Relaxed structures from a DFT study of the etch step (*Si)SiCl3 + HCl(g) → *SiH + SiCl4(g) (HCl breaking the last Si-Si back bond; once the site has reacted with 2 HCl) on Si0.5Ge0.5(100)-(2×1), with one Cl on each dimer atom

They can include metastable forms, forms that only their symmetry keeps from distorting, and reference structures, such as a clean host or a free molecule. Many lattices were held, and may come from another functional. Learned potentials proposed many of the starting structures, and made any amorphous part.

A slab (10 Cl, 28 Ge, 18 H and 28 Si atoms), relaxed in r2SCAN+rVV10 with the first 32 atoms held:
84
Lattice="11.0667 0 0 0 11.0667 0 0 0 25" pbc="T T F"
H 3.596 0.844 6.008
H 9.13 0.837 6.005
H 4.705 1.918 6.013
H 10.255 1.961 6.027
H 0.814 3.578 6.035
H 6.37 3.603 6.013
H 1.926 4.693 6.019
H 7.489 4.716 6.039
H 9.122 6.337 6.039
H 3.593 6.367 6
H 4.722 7.495 6.027
H 10.248 7.492 6.04
H 0.82 9.111 6.042
H 6.348 9.117 6.04
H 1.931 10.231 6.012
H 7.464 10.232 6.009
Ge 2.767 0 6.954
Ge 8.3 0 6.954
Si 0 2.767 6.954
Ge 5.533 2.767 6.954
Ge 2.767 5.533 6.954
Si 8.3 5.533 6.954
Si 0 8.3 6.954
Si 5.533 8.3 6.954
Si 1.383 1.383 8.337
Ge 6.917 1.383 8.337
Si 4.15 4.15 8.337
Ge 9.683 4.15 8.337
Si 1.383 6.917 8.337
Si 6.917 6.917 8.337
Ge 4.15 9.683 8.337
Ge 9.683 9.683 8.337
Si 2.73 2.801 9.659
Ge 5.543 5.522 9.72
Si 0.029 5.557 9.707
Ge 2.736 8.282 9.748
Si 8.276 8.297 9.693
Si 5.569 11.036 9.701
Ge 11.059 0.04 9.768
Ge 8.336 2.721 9.78
Ge 4.15 1.376 10.961
Si 1.351 4.146 11.064
Si 6.95 4.143 11.056
Ge 9.678 6.956 11.079
Si 1.383 9.708 11.094
Si 9.692 1.37 11.244
Ge 4.167 6.928 11.198
Ge 6.94 9.671 11.16
Si 2.814 11.045 12.334
Ge 5.566 2.737 12.373
Si 8.276 5.516 12.374
Si 0.025 2.795 12.485
Ge 2.708 5.486 12.54
Ge 11.061 8.413 12.548
Si 5.572 8.303 12.599
Ge 8.323 11.039 12.719
Si 1.439 1.332 13.656
Si 6.907 6.772 13.818
Si 4.157 9.756 13.805
Ge 4.166 4.056 13.853
Ge 9.647 4.186 13.855
Ge 1.312 6.913 13.943
Ge 6.805 1.4 14.032
H 0.532 0.301 14.216
Si 9.664 9.613 14.156
Ge 3.184 2.189 15.062
Si 5.939 5.045 15.085
Ge 8.726 7.587 15.128
Ge 2.526 8.638 15.133
Si 4.904 0.458 15.152
Ge 7.724 3.365 15.155
Si 10.565 5.96 15.155
H 1.511 9.754 15.454
Si 10.049 10.599 16.29
Cl 10.934 1.346 16.576
Cl 8.117 10.878 16.872
Cl 5.387 5.396 17.012
Cl 2.75 2.823 17.089
Cl 0.008 5.442 17.063
Cl 3.233 7.959 17.055
Cl 5.001 11.042 17.14
Cl 8.01 7.582 17.182
Cl 8.123 3.21 17.279
Cl 10.938 9.3 17.583

A slab (11 Cl, 28 Ge, 19 H and 28 Si atoms), relaxed in r2SCAN+rVV10 with the first 32 atoms held:
86
Lattice="11.0667 0 0 0 11.0667 0 0 0 27.5" pbc="T T F"
H 3.596 0.844 6.008
H 9.13 0.837 6.005
H 4.705 1.918 6.013
H 10.255 1.961 6.027
H 0.814 3.578 6.035
H 6.37 3.603 6.013
H 1.926 4.693 6.019
H 7.489 4.716 6.039
H 9.122 6.337 6.039
H 3.593 6.367 6
H 4.722 7.495 6.027
H 10.248 7.492 6.04
H 0.82 9.111 6.042
H 6.348 9.117 6.04
H 1.931 10.231 6.012
H 7.464 10.232 6.009
Ge 2.767 0 6.954
Ge 8.3 0 6.954
Si 0 2.767 6.954
Ge 5.533 2.767 6.954
Ge 2.767 5.533 6.954
Si 8.3 5.533 6.954
Si 0 8.3 6.954
Si 5.533 8.3 6.954
Si 1.383 1.383 8.337
Ge 6.917 1.383 8.337
Si 4.15 4.15 8.337
Ge 9.683 4.15 8.337
Si 1.383 6.917 8.337
Si 6.917 6.917 8.337
Ge 4.15 9.683 8.337
Ge 9.683 9.683 8.337
Si 2.728 2.795 9.649
Ge 5.526 5.534 9.715
Si 0.025 5.561 9.701
Ge 2.726 8.29 9.749
Si 8.278 8.306 9.692
Si 5.58 11.034 9.71
Ge -0.001 0.033 9.776
Ge 8.34 2.715 9.78
Ge 4.133 1.363 10.955
Si 1.334 4.128 11.038
Si 6.943 4.15 11.024
Ge 9.686 6.973 11.072
Si 1.378 9.699 11.121
Ge 4.142 6.93 11.201
Ge 6.974 9.686 11.185
Si 9.712 1.375 11.251
Ge 5.564 2.736 12.33
Si 8.25 5.542 12.325
Si 2.802 11.051 12.361
Si 0.02 2.812 12.499
Ge 2.681 5.445 12.513
Si 5.553 8.328 12.572
Ge 0.005 8.39 12.588
Ge 8.404 11.042 12.774
Si 1.452 1.357 13.698
Ge 4.154 4.033 13.813
Ge 9.591 4.221 13.827
Si 6.888 6.804 13.752
Si 4.151 9.751 13.815
Ge 6.802 1.396 13.976
Ge 1.282 6.81 13.961
H 0.551 0.371 14.35
Si 9.77 9.621 14.263
Si 5.872 5.109 15.017
Ge 3.233 2.178 15.093
Ge 7.612 3.418 15.058
Ge 8.65 7.648 15.11
Ge 2.546 8.53 15.085
Si 4.959 0.438 15.152
Si 10.471 5.963 15.196
H 1.409 9.561 15.253
Cl 10.724 2.397 15.982
Si 10.529 10.186 16.535
H 9.708 2.757 16.756
Cl 5.295 5.47 16.935
Cl 7.585 7.904 16.996
Cl 2.897 2.874 17.117
Cl 10.973 5.352 17.085
Cl 3.247 8.106 17.078
Cl 5.357 11.055 17.104
Cl 1.131 0.066 17.259
Cl 7.897 3.263 17.262
Cl 8.853 11.06 17.308
Cl 10.773 8.403 17.497

A slab (11 Cl, 28 Ge, 19 H and 28 Si atoms), relaxed in r2SCAN+rVV10 with the first 32 atoms held:
86
Lattice="11.0667 0 0 0 11.0667 0 0 0 27.5" pbc="T T F"
H 3.596 0.844 6.008
H 9.13 0.837 6.005
H 4.705 1.918 6.013
H 10.255 1.961 6.027
H 0.814 3.578 6.035
H 6.37 3.603 6.013
H 1.926 4.693 6.019
H 7.489 4.716 6.039
H 9.122 6.337 6.039
H 3.593 6.367 6
H 4.722 7.495 6.027
H 10.248 7.492 6.04
H 0.82 9.111 6.042
H 6.348 9.117 6.04
H 1.931 10.231 6.012
H 7.464 10.232 6.009
Ge 2.767 0 6.954
Ge 8.3 0 6.954
Si 0 2.767 6.954
Ge 5.533 2.767 6.954
Ge 2.767 5.533 6.954
Si 8.3 5.533 6.954
Si 0 8.3 6.954
Si 5.533 8.3 6.954
Si 1.383 1.383 8.337
Ge 6.917 1.383 8.337
Si 4.15 4.15 8.337
Ge 9.683 4.15 8.337
Si 1.383 6.917 8.337
Si 6.917 6.917 8.337
Ge 4.15 9.683 8.337
Ge 9.683 9.683 8.337
Si 2.729 2.802 9.66
Si 0.045 5.531 9.701
Ge 5.535 5.532 9.724
Ge 2.754 8.279 9.745
Si 8.267 8.291 9.677
Si 5.537 11.049 9.718
Ge 0.002 0.042 9.756
Ge 8.332 2.74 9.788
Ge 4.098 1.382 11.01
Ge 9.669 6.918 11.024
Si 1.387 4.145 11.089
Si 6.936 4.163 11.073
Ge 6.904 9.645 11.135
Si 1.395 9.703 11.068
Si 9.723 1.395 11.222
Ge 4.164 6.917 11.225
Ge 5.526 2.782 12.39
Si 8.269 5.545 12.39
Ge 0.001 8.354 12.421
Si 2.742 11.045 12.399
Si 0.067 2.796 12.51
Ge 2.738 5.476 12.61
Si 5.559 8.291 12.637
Ge 8.324 11.03 12.588
Si 1.479 1.398 13.793
Ge 9.685 4.221 13.822
Si 4.126 9.765 13.818
Ge 6.832 1.377 13.902
Si 6.938 6.797 13.9
Ge 1.294 6.942 13.929
Si 9.66 9.56 13.913
Ge 4.243 4.112 14
H 0.619 0.608 14.706
H 10.441 10.321 14.914
Si 5.018 0.429 15.131
Ge 3.298 2.19 15.134
Ge 7.83 3.25 15.072
Ge 8.774 7.709 15.12
Si 6.116 5.006 15.186
Si 10.548 6.002 15.164
Ge 2.57 8.579 15.178
H 1.641 9.541 15.943
Cl 3.72 7.501 16.666
Cl 5.462 10.935 17.047
Cl 8.404 2.689 17.088
Cl 11.017 5.449 17.076
Cl 2.698 2.624 17.172
Cl 5.936 5.27 17.207
Cl 8.285 8.306 17.151
Cl 10.896 0.227 17.606
Cl 0.919 8.428 18.822
Si 0.254 10.273 19.303
Cl 1.685 0.203 20.32
Cl 9.653 10.118 20.428

A slab (11 Cl, 28 Ge, 19 H and 28 Si atoms), relaxed in r2SCAN+rVV10 with the first 32 atoms held:
86
Lattice="11.0667 0 0 0 11.0667 0 0 0 27.5" pbc="T T F"
H 3.596 0.844 6.008
H 9.13 0.837 6.005
H 4.705 1.918 6.013
H 10.255 1.961 6.027
H 0.814 3.578 6.035
H 6.37 3.603 6.013
H 1.926 4.693 6.019
H 7.489 4.716 6.039
H 9.122 6.337 6.039
H 3.593 6.367 6
H 4.722 7.495 6.027
H 10.248 7.492 6.04
H 0.82 9.111 6.042
H 6.348 9.117 6.04
H 1.931 10.231 6.012
H 7.464 10.232 6.009
Ge 2.767 0 6.954
Ge 8.3 0 6.954
Si 0 2.767 6.954
Ge 5.533 2.767 6.954
Ge 2.767 5.533 6.954
Si 8.3 5.533 6.954
Si 0 8.3 6.954
Si 5.533 8.3 6.954
Si 1.383 1.383 8.337
Ge 6.917 1.383 8.337
Si 4.15 4.15 8.337
Ge 9.683 4.15 8.337
Si 1.383 6.917 8.337
Si 6.917 6.917 8.337
Ge 4.15 9.683 8.337
Ge 9.683 9.683 8.337
Si 2.732 2.793 9.655
Ge 5.542 5.531 9.718
Si 0.024 5.56 9.703
Ge 2.742 8.284 9.747
Si 8.266 8.302 9.697
Si 5.569 11.036 9.704
Ge 11.061 0.036 9.765
Ge 8.329 2.725 9.781
Ge 4.149 1.371 10.968
Si 1.346 4.137 11.043
Si 6.946 4.155 11.056
Ge 9.669 6.959 11.076
Si 1.395 9.712 11.091
Si 9.677 1.354 11.233
Ge 4.191 6.951 11.201
Ge 6.921 9.663 11.178
Ge 5.568 2.742 12.369
Si 8.262 5.531 12.383
Si 2.824 11.035 12.353
Si 0.009 2.781 12.454
Ge 2.732 5.477 12.481
Ge 11.065 8.416 12.529
Si 5.568 8.321 12.662
Ge 8.312 11.025 12.731
Si 1.425 1.335 13.626
Ge 4.168 4.079 13.833
Ge 9.626 4.154 13.818
Si 6.931 6.792 13.881
Ge 1.341 6.885 13.865
Si 4.134 9.775 13.898
Ge 6.786 1.398 14.033
H 0.546 0.285 14.197
Si 9.693 9.619 14.173
Ge 3.133 2.242 15.03
Si 5.937 5.042 15.092
Si 10.648 5.877 15.08
Ge 8.864 7.531 15.111
Ge 2.442 8.603 15.144
Si 4.864 0.545 15.197
Ge 7.71 3.359 15.157
H 1.351 9.682 15.325
Cl 5.758 8.539 16.211
Cl 10.733 1.573 16.343
Si 10.019 10.729 16.267
H 6.805 8.09 16.908
Cl 8.087 10.863 16.899
Cl 2.624 2.893 17.033
Cl 0.105 5.31 16.969
Cl 5.359 5.359 17.025
Cl 4.978 0.407 17.241
Cl 2.774 7.889 17.157
Cl 8.058 3.24 17.296
Cl 8.498 7.413 17.32
Cl 11.041 9.685 17.672

A slab (11 Cl, 28 Ge, 19 H and 28 Si atoms), relaxed in r2SCAN+rVV10 with the first 32 atoms held:
86
Lattice="11.0667 0 0 0 11.0667 0 0 0 27.5" pbc="T T F"
H 3.596 0.844 6.008
H 9.13 0.837 6.005
H 4.705 1.918 6.013
H 10.255 1.961 6.027
H 0.814 3.578 6.035
H 6.37 3.603 6.013
H 1.926 4.693 6.019
H 7.489 4.716 6.039
H 9.122 6.337 6.039
H 3.593 6.367 6
H 4.722 7.495 6.027
H 10.248 7.492 6.04
H 0.82 9.111 6.042
H 6.348 9.117 6.04
H 1.931 10.231 6.012
H 7.464 10.232 6.009
Ge 2.767 0 6.954
Ge 8.3 0 6.954
Si 0 2.767 6.954
Ge 5.533 2.767 6.954
Ge 2.767 5.533 6.954
Si 8.3 5.533 6.954
Si 0 8.3 6.954
Si 5.533 8.3 6.954
Si 1.383 1.383 8.337
Ge 6.917 1.383 8.337
Si 4.15 4.15 8.337
Ge 9.683 4.15 8.337
Si 1.383 6.917 8.337
Si 6.917 6.917 8.337
Ge 4.15 9.683 8.337
Ge 9.683 9.683 8.337
Si 2.733 2.791 9.654
Ge 5.541 5.534 9.718
Si 0.023 5.561 9.703
Ge 2.744 8.284 9.748
Si 8.263 8.304 9.696
Si 5.571 11.034 9.704
Ge 11.064 0.035 9.765
Ge 8.328 2.726 9.782
Ge 4.15 1.367 10.966
Si 1.345 4.135 11.039
Si 6.946 4.161 11.055
Ge 9.665 6.961 11.073
Si 1.4 9.713 11.093
Si 9.679 1.353 11.23
Ge 4.193 6.954 11.206
Ge 6.921 9.663 11.183
Ge 5.563 2.747 12.361
Si 8.259 5.537 12.386
Si 2.84 11.025 12.359
Si 0.009 2.778 12.451
Ge 2.729 5.476 12.475
Ge 11.061 8.417 12.521
Si 5.573 8.318 12.675
Ge 8.315 11.026 12.73
Si 1.427 1.325 13.614
Ge 4.161 4.078 13.828
Ge 9.626 4.156 13.811
Ge 1.331 6.88 13.85
Si 6.937 6.791 13.898
Si 4.149 9.767 13.923
Ge 6.787 1.409 14.019
H 0.55 0.272 14.182
Si 9.681 9.598 14.171
Ge 3.122 2.243 15.025
Si 5.929 5.038 15.091
Si 10.643 5.877 15.078
Ge 2.435 8.595 15.123
Si 4.865 0.562 15.187
Ge 7.711 3.366 15.153
Ge 8.854 7.525 15.162
H 1.349 9.673 15.326
Si 10.053 10.743 16.239
Cl 10.713 1.607 16.291
Cl 5.699 8.495 16.443
H 6.761 9.229 16.526
Cl 0.122 5.284 16.949
Cl 8.117 10.921 16.921
Cl 2.617 2.864 17.037
Cl 5.334 5.324 17.021
Cl 2.772 7.833 17.122
Cl 5.021 0.454 17.233
Cl 8.062 3.264 17.293
Cl 8.566 7.471 17.331
Cl 0.021 9.755 17.674

A slab (11 Cl, 28 Ge, 19 H and 28 Si atoms), relaxed in r2SCAN+rVV10 with the first 32 atoms held:
86
Lattice="11.0667 0 0 0 11.0667 0 0 0 27.5" pbc="T T F"
H 3.596 0.844 6.008
H 9.13 0.837 6.005
H 4.705 1.918 6.013
H 10.255 1.961 6.027
H 0.814 3.578 6.035
H 6.37 3.603 6.013
H 1.926 4.693 6.019
H 7.489 4.716 6.039
H 9.122 6.337 6.039
H 3.593 6.367 6
H 4.722 7.495 6.027
H 10.248 7.492 6.04
H 0.82 9.111 6.042
H 6.348 9.117 6.04
H 1.931 10.231 6.012
H 7.464 10.232 6.009
Ge 2.767 0 6.954
Ge 8.3 0 6.954
Si 0 2.767 6.954
Ge 5.533 2.767 6.954
Ge 2.767 5.533 6.954
Si 8.3 5.533 6.954
Si 0 8.3 6.954
Si 5.533 8.3 6.954
Si 1.383 1.383 8.337
Ge 6.917 1.383 8.337
Si 4.15 4.15 8.337
Ge 9.683 4.15 8.337
Si 1.383 6.917 8.337
Si 6.917 6.917 8.337
Ge 4.15 9.683 8.337
Ge 9.683 9.683 8.337
Si 2.728 2.796 9.648
Ge 5.526 5.533 9.715
Si 0.024 5.561 9.702
Si 8.279 8.305 9.692
Si 5.581 11.034 9.71
Ge 11.065 0.033 9.776
Ge 8.34 2.715 9.78
Ge 2.725 8.29 9.75
Ge 4.133 1.363 10.952
Si 1.334 4.129 11.039
Si 6.943 4.15 11.024
Ge 9.688 6.975 11.075
Si 1.376 9.699 11.121
Ge 4.145 6.931 11.2
Ge 6.978 9.685 11.185
Si 9.712 1.373 11.251
Ge 5.562 2.737 12.328
Si 8.25 5.543 12.325
Si 2.803 11.05 12.358
Si 0.022 2.81 12.497
Ge 2.683 5.446 12.512
Si 5.558 8.327 12.571
Ge 0.004 8.393 12.594
Ge 8.409 11.038 12.779
Si 1.456 1.357 13.696
Ge 4.155 4.034 13.815
Ge 9.591 4.217 13.821
Si 6.892 6.805 13.757
Si 4.153 9.75 13.809
Ge 6.801 1.394 13.969
Ge 1.285 6.812 13.961
Si 9.772 9.622 14.279
H 0.56 0.37 14.353
Si 5.875 5.107 15.019
Si 4.961 0.437 15.148
Ge 3.234 2.178 15.093
Ge 7.613 3.414 15.053
Ge 8.657 7.64 15.117
Ge 2.551 8.53 15.082
Si 10.477 5.952 15.192
H 1.423 9.566 15.265
Cl 10.69 2.338 15.971
Si 10.539 10.172 16.561
H 9.678 2.712 16.747
Cl 5.305 5.447 16.942
Cl 7.598 7.883 17.008
Cl 2.878 2.873 17.114
Cl 10.985 5.313 17.071
Cl 3.277 8.09 17.063
Cl 5.369 11.049 17.098
Cl 1.144 0.049 17.284
Cl 7.89 3.241 17.259
Cl 8.872 11.016 17.382
Cl 10.805 8.369 17.483

A slab (11 Cl, 28 Ge, 19 H and 28 Si atoms), relaxed in r2SCAN+rVV10 with the first 32 atoms held:
86
Lattice="11.0667 0 0 0 11.0667 0 0 0 27.5" pbc="T T F"
H 3.596 0.844 6.008
H 9.13 0.837 6.005
H 4.705 1.918 6.013
H 10.255 1.961 6.027
H 0.814 3.578 6.035
H 6.37 3.603 6.013
H 1.926 4.693 6.019
H 7.489 4.716 6.039
H 9.122 6.337 6.039
H 3.593 6.367 6
H 4.722 7.495 6.027
H 10.248 7.492 6.04
H 0.82 9.111 6.042
H 6.348 9.117 6.04
H 1.931 10.231 6.012
H 7.464 10.232 6.009
Ge 2.767 0 6.954
Ge 8.3 0 6.954
Si 0 2.767 6.954
Ge 5.533 2.767 6.954
Ge 2.767 5.533 6.954
Si 8.3 5.533 6.954
Si 0 8.3 6.954
Si 5.533 8.3 6.954
Si 1.383 1.383 8.337
Ge 6.917 1.383 8.337
Si 4.15 4.15 8.337
Ge 9.683 4.15 8.337
Si 1.383 6.917 8.337
Si 6.917 6.917 8.337
Ge 4.15 9.683 8.337
Ge 9.683 9.683 8.337
Si 2.729 2.802 9.658
Ge 5.538 5.527 9.721
Si 0.028 5.558 9.706
Ge 2.736 8.283 9.746
Si 8.274 8.298 9.692
Si 5.569 11.037 9.699
Ge 11.058 0.041 9.767
Ge 8.332 2.724 9.78
Ge 4.15 1.377 10.958
Si 1.348 4.144 11.062
Si 6.946 4.146 11.056
Ge 9.677 6.957 11.078
Si 1.384 9.709 11.089
Si 9.689 1.371 11.24
Ge 4.161 6.929 11.2
Ge 6.935 9.669 11.158
Si 2.819 11.043 12.328
Ge 5.562 2.739 12.374
Si 8.275 5.515 12.375
Si 0.024 2.791 12.484
Ge 2.706 5.482 12.538
Ge 11.064 8.413 12.54
Si 5.571 8.301 12.6
Ge 8.321 11.037 12.713
Si 1.439 1.324 13.648
Si 6.906 6.77 13.82
Si 4.157 9.755 13.805
Ge 4.16 4.052 13.857
Ge 9.65 4.186 13.857
Ge 1.312 6.911 13.937
Ge 6.801 1.396 14.026
Si 9.661 9.609 14.145
H 0.538 0.278 14.19
Ge 3.173 2.185 15.063
Ge 7.721 3.363 15.147
Si 5.934 5.044 15.085
Ge 8.725 7.587 15.129
Ge 2.524 8.635 15.128
Si 4.898 0.459 15.153
Si 10.565 5.963 15.152
H 1.503 9.747 15.443
Si 10.034 10.623 16.265
Cl 10.884 1.397 16.492
Cl 8.102 10.883 16.853
Cl 5.382 5.397 17.012
Cl 2.717 2.809 17.084
Cl 0.008 5.44 17.06
Cl 3.223 7.959 17.052
Cl 4.994 11.043 17.14
Cl 8.026 7.589 17.188
Cl 8.069 3.209 17.297
Cl 10.947 9.373 17.585
H 10.02 3.119 18.813
Cl 10.825 3.009 19.806

A slab (7 Cl, 28 Ge, 19 H and 27 Si atoms), relaxed in r2SCAN+rVV10 with the first 32 atoms held:
81
Lattice="11.0667 0 0 0 11.0667 0 0 0 27.5" pbc="T T F"
H 3.596 0.844 6.008
H 9.13 0.837 6.006
H 4.704 1.918 6.013
H 10.255 1.961 6.027
H 0.814 3.578 6.035
H 6.37 3.603 6.013
H 1.926 4.693 6.019
H 7.489 4.716 6.039
H 9.122 6.337 6.039
H 3.593 6.368 6
H 4.722 7.494 6.027
H 10.248 7.492 6.04
H 0.82 9.111 6.042
H 6.348 9.117 6.04
H 1.931 10.231 6.012
H 7.464 10.232 6.009
Ge 2.767 0 6.954
Ge 8.3 0 6.954
Si 0 2.767 6.954
Ge 5.533 2.767 6.954
Ge 2.767 5.533 6.954
Si 8.3 5.533 6.954
Si 0 8.3 6.954
Si 5.533 8.3 6.954
Si 1.383 1.383 8.337
Ge 6.917 1.383 8.337
Si 4.15 4.15 8.337
Ge 9.683 4.15 8.337
Si 1.383 6.917 8.337
Si 6.917 6.917 8.337
Ge 4.15 9.683 8.337
Ge 9.683 9.683 8.337
Si 2.729 2.801 9.661
Si 0.044 5.533 9.703
Ge 5.536 5.533 9.722
Ge 2.752 8.279 9.744
Si 8.266 8.291 9.68
Si 5.537 11.049 9.717
Ge 0 0.044 9.756
Ge 8.331 2.74 9.786
Ge 4.098 1.38 11.011
Ge 9.67 6.921 11.029
Si 1.385 4.144 11.089
Si 6.936 4.163 11.07
Ge 6.9 9.644 11.137
Si 1.394 9.705 11.065
Si 9.72 1.396 11.221
Ge 4.161 6.918 11.222
Ge 5.523 2.784 12.387
Si 8.272 5.54 12.389
Ge 0.001 8.362 12.427
Si 2.743 11.039 12.4
Si 0.064 2.796 12.511
Ge 2.736 5.478 12.607
Si 5.553 8.289 12.639
Ge 8.319 11.033 12.586
Si 1.477 1.394 13.785
Ge 9.685 4.219 13.83
Si 4.123 9.762 13.83
Ge 6.827 1.379 13.897
Si 6.933 6.789 13.89
Ge 1.293 6.945 13.927
Si 9.653 9.569 13.917
Ge 4.24 4.114 13.999
H 0.623 0.612 14.71
H 10.416 10.334 14.932
Si 5.016 0.434 15.13
Ge 3.291 2.19 15.125
Ge 7.833 3.242 15.076
Ge 8.762 7.71 15.106
Si 6.116 5.001 15.185
Si 10.544 6.013 15.159
Ge 2.559 8.581 15.192
H 1.611 9.552 15.926
Cl 3.665 7.537 16.733
Cl 5.473 10.963 17.049
Cl 8.431 2.669 17.081
Cl 11.023 5.519 17.083
Cl 8.258 8.295 17.134
Cl 2.636 2.592 17.153
Cl 5.912 5.275 17.201

A slab (7 Cl, 28 Ge, 19 H and 27 Si atoms), relaxed in r2SCAN+rVV10 with the first 32 atoms held:
81
Lattice="11.0667 0 0 0 11.0667 0 0 0 27.5" pbc="T T F"
H 3.596 0.844 6.008
H 9.13 0.837 6.005
H 4.705 1.918 6.013
H 10.255 1.961 6.027
H 0.814 3.578 6.035
H 6.37 3.603 6.013
H 1.926 4.693 6.019
H 7.489 4.716 6.039
H 9.122 6.337 6.039
H 3.593 6.367 6
H 4.722 7.495 6.027
H 10.248 7.492 6.04
H 0.82 9.111 6.042
H 6.348 9.117 6.04
H 1.931 10.231 6.012
H 7.464 10.232 6.009
Ge 2.767 0 6.954
Ge 8.3 0 6.954
Si 0 2.767 6.954
Ge 5.533 2.767 6.954
Ge 2.767 5.533 6.954
Si 8.3 5.533 6.954
Si 0 8.3 6.954
Si 5.533 8.3 6.954
Si 1.383 1.383 8.337
Ge 6.917 1.383 8.337
Si 4.15 4.15 8.337
Ge 9.683 4.15 8.337
Si 1.383 6.917 8.337
Si 6.917 6.917 8.337
Ge 4.15 9.683 8.337
Ge 9.683 9.683 8.337
Si 2.73 2.801 9.66
Si 0.044 5.533 9.703
Ge 5.536 5.532 9.722
Ge 2.753 8.279 9.744
Si 8.266 8.291 9.679
Si 5.538 11.049 9.718
Ge 0.001 0.043 9.755
Ge 8.332 2.739 9.786
Ge 4.098 1.38 11.01
Ge 9.668 6.92 11.028
Si 1.385 4.143 11.088
Si 6.937 4.161 11.069
Ge 6.9 9.642 11.138
Si 1.393 9.703 11.065
Si 9.72 1.394 11.221
Ge 4.162 6.918 11.222
Ge 5.521 2.786 12.386
Si 8.269 5.541 12.389
Ge 11.065 8.362 12.425
Si 2.741 11.039 12.397
Si 0.064 2.795 12.509
Ge 2.735 5.479 12.607
Si 5.552 8.288 12.641
Ge 8.319 11.031 12.587
Si 1.477 1.393 13.785
Ge 9.684 4.217 13.826
Si 4.118 9.763 13.826
Ge 6.823 1.375 13.893
Si 6.931 6.788 13.894
Ge 1.287 6.944 13.926
Si 9.654 9.569 13.918
Ge 4.242 4.117 14
H 0.627 0.609 14.714
H 10.427 10.33 14.929
Si 5.012 0.433 15.129
Ge 3.291 2.193 15.122
Ge 7.837 3.232 15.072
Ge 8.761 7.71 15.107
Si 6.123 4.992 15.188
Si 10.54 6.009 15.16
Ge 2.568 8.567 15.19
H 1.646 9.518 15.979
Cl 3.724 7.476 16.664
Cl 5.464 10.952 17.047
Cl 2.64 2.604 17.149
Cl 8.458 2.638 17.066
Cl 11.019 5.518 17.084
Cl 8.257 8.308 17.131
Cl 5.94 5.244 17.211
